clean Mo(110) surface, N atom (bonded to 2 C and Si) of intact adsorbed SiH2(NMe2)2, surface coverage 0.89 nm⁻² by r2SCAN+rVV10 -> bond length N-C 1.45 Å, bond length N-Si 1.73 Å, height above the adsorbate-free surface's top heavy atom 3.3 Å
zinc-blende gallium(III) phosphide in F-43m, Si_Ga-N_P pair, charge 0, spin 1/2, about Cs symmetry, nucleus: P with 4 Ga at 2.36 to 2.38 Å, 6.13 Å from the atom with the most spin, mean of 2 alike by HSE06 hybrid DFT (remark: probably depends on the cell's size) -> net spin on the atom (in its Voronoi cell) 0.013 electrons, net s spin on the atom (in its PAW sphere) 0.004 electrons, net p spin on the atom (in its PAW sphere) 0.004 electrons, net d spin on the atom (in its PAW sphere) 0.001 electrons
aqueous etching reaction in which HF acts with HCl to split the Si–N bond of Si(NH2)2(OH)-NH2 (a model cluster for Si3N4), 3 additional explicit water molecules, 1 M preassociated etchant, associative pathway by ωB97M-V/SMD//B3LYP-D4 (remark: this method missed its lab check) -> electronic energy of the reactant complex relative to the separated reactants -112.5 kJ/mol, electronic energy of the first transition state relative to the separated reactants (Si-O forms) -95.8 kJ/mol, electronic energy of the first intermediate relative to the separated reactants (adduct) -148.4 kJ/mol, electronic energy of the second transition state relative to the separated reactants (2 H transfers) -109.7 kJ/mol, electronic energy of the second intermediate relative to the separated reactants (adduct) -182.3 kJ/mol, electronic energy of the third transition state relative to the separated reactants (2 H transfers) -160.9 kJ/mol
a 6-atom Ti cluster on bare RuAl(110), lowest heaped or upright form by DFT (PBEsol) -> shortest Ti-Ti distance within the cluster 2.46 Å, shortest distance to a surface Ru atom 2.27 Å, net Bader charge on the cluster 3.15 e, net Hirshfeld spin moment on the cluster 2.2 μB, adhesion energy against the free cluster frozen in this shape (positive if bound) 20.37 eV
zinc-doped ZrO2 in the polar Pca2_1 phase, Zn on 3.12% of cation sites with compensating V_O on 1.56% of O sites, coherent with the (111) plane of the polar phase at +2% biaxial strain, in its own most stable orientation, one SQS supercell (Zr31ZnO63) by r2SCAN+rVV10 (remark: not checked against measurements) -> energy relative to the polar Pca21 film 0.0 meV per formula unit
amorphous gallium-zinc oxide (2:1 Ga:Zn), O atom (bonded to 3 Ga; 3.64 Å from the defect) at an O vacancy (charge 0; the missing O was bonded to 3 Ga; nearest metals Ga at 1.5 Å, Ga at 1.9 Å, Ga at 2.2 Å, Ga at 3.1 Å and Zn at 3.4 Å) by r2SCAN meta-GGA (remark: not checked against measurements; a learned potential made the glass; includes a lasting rearrangement of the glass; with the core hole its sign may differ) -> initial-state O 1s binding-energy shift (relative to its element's mean in the defect-free film) 0.49 eV, initial-state O 1s binding-energy shift (relative to the same atom without the defect) -0.33 eV
a single Al adatom on Al(111) with Pd in a quarter of its top layer by r2SCAN+rVV10 (remark: the added element's arrangement is assumed) -> distance to the nearest Pd atom (at its lowest site) 2.44 Å, height above the clean surface's outermost atom (at its lowest site) 1.40 Å, magnitude of its Hirshfeld spin moment (at its lowest site) 0.00 μB
rutile (titania), H_i-Ga_Ti pair, charge -1, spin 1/2, about C1 symmetry, nucleus: Ga with 6 O at 1.94 to 2.03 Å, part of the defect, 3.5 Å from the atom with the most spin by DD-PBE0 on HSE06 geometries -> quadrupole coupling eQVzz/h of ⁶⁹Ga -9.66 MHz, net spin on the atom (in its Voronoi cell) 0.000 electrons
interstitial Ni in amorphous TiO2, +2 charge state, average over supercells by r2SCAN meta-GGA (remark: a learned potential made the glass; an electronic state is unsure) -> Bader charge of Ni (at the transition state of migration) 1.20 e, net spin moment (at the transition state of migration) 1.3 μB, distance from Ni to its nearest atom (at the transition state of migration) 1.82 Å, strain energy of the glass (at the transition state of migration) 2.69 eV
single Mg adatom at a densely packed step edge of V(110) by transition-state theory on PBEsol (remark: the same calculation in r2SCAN+rVV10 missed its lab check on barriers; the search for paths was incomplete; a saddle lies slightly off the traced path; only a scale, as the barrier is under 3 kT) -> rate per path of hopping on the terrace (25 °C) 2.9e+11 s⁻¹, rate per path of hopping on the terrace (100 °C) 4.1e+11 s⁻¹, rate per path of hopping on the terrace (250 °C) 6.1e+11 s⁻¹, rate per path of hopping on the terrace (400 °C) 7.5e+11 s⁻¹
the reaction TiCl4(g) + 2 SiH3CH3(g) → TiSi2(s) + 2 CH4(g) + 4 HCl(g) by ωB97M(2) with measured sublimation enthalpies and rev-vdW-DF2's formation energy of the solid (remark: the same calculation in ωB97M-V missed its lab check) -> reaction enthalpy at 298 K 1.65 eV
amorphous In2O3, O atom (bonded to 4 In; 2.48 Å from the defect) at an O vacancy (charge +2; the missing O was bonded to 3 In; nearest metals In at 2.1 Å, In at 2.2 Å, In at 2.5 Å, In at 3.4 Å and In at 3.8 Å) by r2SCAN meta-GGA (remark: not checked against measurements; a learned potential made the glass; without the cell's charged background, about 0.2 eV higher per unit of positive charge; with the core hole its sign may differ) -> initial-state O 1s binding-energy shift (relative to its element's mean in the defect-free film) 0.84 eV, initial-state O 1s binding-energy shift (relative to the same atom without the defect) 0.64 eV